DFT results

| formula | system | functional | remark | E_seg relative to a substitutional site in bulk Cu (negative if bound) [eV] |
|---|---|---|---|---|
| Cl at the Σ27 (115)[1-10] symmetric tilt grain boundary in fcc Cu | substituting on the most compressed Cu site, one solute atom per 1.00 nm² | DFT-r2SCAN | this method missed its lab check | 0.13 |